Calculated properties

Task: estimate the GGA-PBEsol result for an isolated Co adatom on strained Ti(0001) (in-plane ε_xx = ε_yy = −3%) (remark: not checked against measurements; probably depends on the cell's size; the program warned about an electronic state; functionals disagree on its spin; the clean slab's structure differs between functionals).
Answer: hopping diffusion barrier in the easiest direction 0.275 eV

Task: estimate the rev-vdW-DF2 result for deposition of solid W from gaseous W(C6H6)2 and O2 by W(C6H6)2 + 6 O2 → W + 12 CO + 6 H2, with all other species gaseous (remark: this method missed its lab check, putting depositions too far uphill).
Answer: electronic reaction energy -11.30 eV, reaction free energy with each gas at 1 bar (200 °C) -20.80 eV, reaction free energy with each gas at 1 bar (300 °C) -22.46 eV and reaction free energy with each gas at 1 bar (400 °C) -24.12 eV

Task: estimate the r²SCAN result for the 21 O atoms (those within 4 Å of the defect) at an O vacancy with one H 3.8 Å away (charge -1; as H on metal; the missing O was bonded to 3 Ga; the metals nearest to the vacant site are Ga at 1.4 Å, In at 2.1 Å, Zn at 2.4 Å, Ga at 3.3 Å and Ga at 3.4 Å) in a-InGaZnO (In:Ga:Zn = 1:3:2) (remark: not checked against measurements; a learned potential made the glass; metals trap two of the electrons, and in HSE06 such forms are almost never as stable as charge +1; without the cell's charged background, about 0.2 eV higher per unit of positive charge).
Answer: mean initial-state O 1s binding-energy shift (relative to the same atoms without the defect) -0.22 eV

Q: What does binary-encounter-Bethe (BEB) theory on G0W0 levels//ωB97X-D3(BJ) give for gaseous SBr2 (name: sulfur dibromide) (remark: not checked against measurements)?
A: The electron-impact ionization rate coefficient (Maxwellian electrons, kT = 2 eV) is 4.5e-16 m³/s, the electron-impact ionization rate coefficient (Maxwellian electrons, kT = 3 eV) is 3.5e-15 m³/s, the electron-impact ionization rate coefficient (Maxwellian electrons, kT = 5 eV) is 2.1e-14 m³/s and the electron-impact ionization rate coefficient (Maxwellian electrons, kT = 10 eV) is 1e-13 m³/s.

Task: estimate the HSE result for interstitial oxygen near the interface between amorphous HfO2 and the underlying amorphous In3GaZn2O8 (5.1 Å into the amorphous HfO2 from interface 1, bonded to 2 Hf + 1 O at charge 0, bonded to 3 Hf at charge -2) (remark: one site in one model; includes a wider rearrangement of the stack; this method missed its lab check).
Answer: effective correlation energy U (charge -1) -0.42 eV

Q: What does r2SCAN+rVV10 give for the reaction Cl* + H* → HCl(g) (recombinative desorption) at the two atoms of one dimer (Si-Cl and Si-H) on 2×1-reconstructed 3C-SiC(001) surface, otherwise fully H-terminated (1.52 nm² cell) (remark: not checked against measurements)?
A: The reaction energy (to the separated products) is 3.99 eV.

Q: What does r2SCAN+rVV10 give for the band of the antisymmetric Si-O stretch of O bonded to two Si (2 modes per cell) at the reacting site after the step O-H* + SiPh(OMe)3 → O-SiPh(OMe)2* + MeOH on hydroxylated (101) face of α-cristobalite SiO2 with 4.9 OH nm⁻² present as single silanols (1.6 nm² cell) (remark: not checked against measurements; the product may have lower forms)?
A: The infrared intensity (per cell, field normal to the surface) is 290 km/mol.

Q: What does HSE06 on r2SCAN geometries give for a Zn atom (bonded to 4 O; to 5 O without the defect; 2.80 Å from the defect) at an O vacancy (charge +2; the missing O was bonded to 2 In and 1 Zn; nearest metals In at 1.7 Å, In at 2.4 Å, Zn at 2.8 Å, Ga at 3.1 Å and Zn at 3.5 Å) in amorphous In-Ga-Zn oxide (In:Ga:Zn = 2:1:2) (remark: such values missed their lab check; a learned potential made the glass)?
A: The quadrupole coupling C_Q of ⁶⁷Zn is 11.6 MHz.

Q: What does LAK ΔSCF on r2SCAN geometries give for an O atom (neighbours Zn at 1.97 Å (which has 5 O), Ga at 1.98 Å (5 O), In at 2.24 Å (5 O), In at 2.41 Å (5 O)) in amorphous In-Ga-Zn oxide (In:Ga:Zn = 2:3:1) (defect-free, quenched sample 4) (remark: not checked against measurements; a learned potential made the glass)?
A: The core-level O 1s binding-energy shift (relative to its element's mean in the defect-free film) is -0.62 eV.

Task: estimate the r2SCAN+rVV10 result for the band of the bend of OH bonded to two Al (mixed with the Si-O stretch of O bonded to two Al and Si; the 2nd highest in wavenumber of 3 such; one mode per cell) at the reacting site before the step O-SiMe3* + Al2Me6 → O-Al2Me5* + SiMe4 (earlier: SiMe3(NMe2) binds at O-H and loses NMe2 as HNMe2) on hydroxylated α-Al2O3(0001) surface with 15.3 bridging OH groups per nm² (1.4 nm² cell) (remark: not checked against measurements).
Answer: infrared intensity (per cell, field normal to the surface) 44 km/mol

Q: What does r²SCAN give for the 12 Ga atoms in amorphous Ga-Zn-O with Ga:Zn = 1:5 (defect-free, quenched sample 5) (remark: not checked against measurements; a learned potential made the glass)?
A: The mean initial-state Ga 1s binding-energy shift (of the 12 bonded to 4 O, relative to the mean of all) is 0.00 eV.

Task: estimate the rev-vdW-DF2 result for (CH3)2NNH2(ads) → N(CH3)2(ads) + NH2(ads) on F-covered Mo(110), initial F coverage 10.7 atoms nm⁻² (1.12 nm² cell) (remark: the layer has a lower arrangement that the search missed; the layer rearranges into a higher form than its reference, and a lower one may exist).
Answer: N-N distance in the transition state (breaking bond) 1.90 Å, magnitude of the transition state's imaginary frequency (rigid slab) 456 cm-1, net Bader charge on the adsorbate in the transition state -0.06 e and zero-point correction to the forward barrier -0.13 eV

Task: estimate the LC-ωPBE-D3(BJ)/SMD//B3LYP-D4 result for HF2⁻ attack on a MoO2(OH)-OMoO2OH cluster representing MoO3 with Mo–O bond rupture in aqueous medium (6 further explicit waters, etchant at 1 mol/L, a path on which the metal first binds the new group) (remark: this method missed its lab check; includes the metal's uptake of water; the metal may hold too few waters; forms with a further bridge, which can be much lower, were left out).
Answer: Gibbs energy of the reactant complex relative to the separated reactants (25 °C) -20.7 kJ/mol, Gibbs energy of the first transition state relative to the separated reactants (Mo-F forms, 25 °C) -7.0 kJ/mol, Gibbs energy of the first intermediate relative to the separated reactants (with the bond whole and a new group other than water on the metal, 25 °C) -41.7 kJ/mol, Gibbs energy of the second transition state relative to the separated reactants (Mo-F forms and H transfer, 25 °C) -22.1 kJ/mol, Gibbs energy of the second intermediate relative to the separated reactants (with the bond whole and a new group other than water on the metal, 25 °C) -50.9 kJ/mol and Gibbs energy of the third transition state relative to the separated reactants (Mo-O breaks, 25 °C) -21.8 kJ/mol

Task: estimate the r²SCAN result for the recoil ejection of SiBr from the surface of H-passivated Si(100)-2×1 (one H on every dimer atom) after H-to-Br exchange at an areal density of 1.7 nm⁻² (kick along the outward normal to the group SiBr as a whole, which has 3 Si-Si bonds to the surface and whose Si lies 2.08 Å below the highest atom, 1.18 nm² cell at 0 K).
Answer: mean length of its Si-Si bonds to the surface (before the kick) 2.37 Å, Si-Br bond length within the group (before the kick) 2.25 Å and total Bader charge of the group (before the kick) -0.20 e

Q: What does HSE give for interstitial Na in C [Fd-3m] (charge -1) (remark: from a small supercell, whose images affect the defect strongly)?
A: The distance from Na to C (the 2 nearest C) is 1.72 Å, the stretching force constant between Na and C (the 2 nearest C) is 28.9 eV/Å², the distance from Na to C (the 3rd to 4th nearest C) is 1.80 Å, the stretching force constant between Na and C (the 3rd to 4th nearest C) is 20.7 eV/Å², the distance from Na to C (the 5th nearest C) is 1.83 Å and the stretching force constant between Na and C (the 5th nearest C) is 22.7 eV/Å².

Task: estimate the PBEsol on rescaled r2SCAN geometries result for an unsupported (110) film with a thickness of 0.73 nm, made of Ta2Si [I4/mcm] (7 atomic layers, both faces Ta-terminated and cut 0.75 Å above the next Si layer).
Answer: density of states at the Fermi level 0.555 states/(eV atom)

Q: What does LAK on r2SCAN geometries give for an O atom (bonded to 2 Ga and 1 Zn; to 3 Ga and 1 Zn without the defect; 2.73 Å from the defect) at interstitial H (charge -1; as H on metal; nearest metals Ga at 1.6 Å, Ga at 1.6 Å, Ga at 2.9 Å, Ga at 3.0 Å and Ga at 3.3 Å) in amorphous Ga-Zn-O with Ga:Zn = 5:1 (remark: such values missed their lab check; a learned potential made the glass; usually not the lowest form at this charge)?
A: The quadrupole coupling C_Q of ¹⁷O is 3.37 MHz.

Task: estimate the ωB97M-V//ωB97X-D3(BJ) result for the reactant complex of the gas-phase ligand exchange CuCl + Si(CH3)3(N(CH3)2) → Cu(N(CH3)2) + SiCl(CH3)3 (singlet) (remark: not checked against measurements).
Answer: enthalpy at 298 K relative to the separated reactants -167.7 kJ/mol

Q: What does HSE06 ΔSCF on r2SCAN+rVV10 geometries give for a surface Ga atom (bonded to 5 O; 1.6 Å below the adsorbate-free surface's top heavy atom) beside the adsorbed product of the step O-H* + Si2Cl6 → O-Si(SiCl3)Cl2* + HCl (SiCl3 = trichlorosilyl) on hydroxyl-covered β-Ga2O3(010) slab with 5.8 terminal and 5.8 bridging OH per nm² of surface (coverage 0.73 per nm²) (remark: its lab check passed, but had no case like this; its calibration, in a metal, may not carry over; the product may have lower forms)?
A: The core-level Ga 2p3/2 binding energy (from the vacuum level of the adsorbate-free surface, calibrated to one measured line) is 1122.99 eV.

Q: What does r2SCAN on r2SCAN+rVV10 geometries give for a surface Al atom (bonded to 9 Al, and to O of the adsorbate; 0.2 Å above the adsorbate-free surface's top heavy atom) beside intact adsorbed Si(OEt)4 on uncovered (111) face of aluminum (coverage 0.91 per nm²)?
A: The Bader charge of Al (ground state) is 0.37 e and the Bader charge of Al (with the core hole, counting its charge) is -0.88 e.

Task: estimate the HSE06 on r2SCAN geometries result for an O atom (bonded to 2 In and 1 Zn; to 2 In and 2 Zn without the defect; 1.97 Å from the defect) at an O vacancy (charge +2; the missing O was bonded to 3 In and 1 Zn; nearest metals Zn at 2.4 Å, In at 2.4 Å, In at 2.5 Å, In at 2.7 Å and In at 2.9 Å) in amorphous In-Ga-Zn oxide (In:Ga:Zn = 1:3:6) (remark: such values missed their lab check; a learned potential made the glass; includes a lasting rearrangement of the glass).
Answer: quadrupole coupling C_Q of ¹⁷O 3.96 MHz

Q: What does GGA-PBEsol give for the band of the symmetric Hf-O stretch of OH bonded to two Hf (mixed with the bend of OH bonded to two Hf; one mode per cell) at the reacting site after the step OH* + MeSO3H → O3SMe* + H2O on hydroxylated monoclinic HfO2(-111), with 2.3 terminal OH and 2.3 bridging OH per nm² (1.3 nm² cell) (remark: the product may have lower forms)?
A: The mean length of the stretching bonds is 2.134 Å.

Task: estimate the r²SCAN result for the N_O-Al_In complex in bixbyite In2O3 (charge 0, C1 symmetry, atom: the defect's Al, with 5 O and 1 N as neighbours).
Answer: single-atom (Einstein) wavenumber (stiffest axis, with all other atoms held) 406 cm-1, single-atom (Einstein) wavenumber (middle axis, with all other atoms held) 345 cm-1 and single-atom (Einstein) wavenumber (softest axis, with all other atoms held) 308 cm-1

Q: What does rev-vdW-DF2 give for the reaction Ir(acac)3* → Ir(acac)2* + acac* on Ir(211) precovered with 5.5 H per nm² (1.82 nm² cell, acac: acetylacetonate) (remark: DFT didn't follow the whole path)?
A: The Ir-O distance in the transition state (breaking bond) is 2.72 Å, the magnitude of the transition state's imaginary frequency (rigid slab) is 81 cm-1, the net Bader charge on the adsorbate in the transition state is -0.07 e and the zero-point correction to the forward barrier is -0.12 eV.